LDA run on Ba-substituted rocksalt CaO (8 Ba_Ca per 16-f.u. cell), one quasi-random cell, stress-free, space group P1, pseudocubic axes a ≤ b ≤ c (remark: the same calculation in PBEsol on the r2SCAN+rVV10 structure missed its lab check) finished: ε_∞ along a = 4.28, clamped-ion permittivity along the b axis = 4.30, clamped-ion dielectric constant in the c direction = 4.27
PBEsol run on rutile TiO2 with 1 Zn substituting for Ti and 1 Zn interstitial per 8 formula units, lowest arrangement found, stress-free, space group P1, the ideal rutile cell's axes a ≤ b (remark: the same calculation in PBEsol on the r2SCAN+rVV10 structure missed its lab check; functionals give different forms of the rutile cell) finished: ε_∞ along a = 5.41, clamped-ion permittivity along the b axis = 5.76, clamped-ion dielectric constant in the c direction = 6.61
LDA run on 8-formula-unit perovskite BaZrO3 cell containing 1 Al and 1 Nb in place of Zr atoms, lowest arrangement found, stress-free, space group P4/m, pseudocubic axes a ≤ b ≤ c (remark: the same calculation in PBEsol on the r2SCAN+rVV10 structure missed its lab check; its symmetry isn't settled) finished: ε_∞ along a = 4.99, clamped-ion permittivity along the b axis = 4.99, clamped-ion dielectric constant in the c direction = 5.00
PBEsol on r2SCAN+rVV10 geometries run on periodic (110) heterostructure of alternating B1-phase MgO and ZnO layers, 2 and 1 cation planes in turn, stress-free, space group Immm, pseudocubic axes a ≤ b (remark: this method missed its lab check) finished: ε_∞ along a = 3.73, clamped-ion permittivity along the b axis = 3.73, clamped-ion dielectric constant in the c direction = 3.86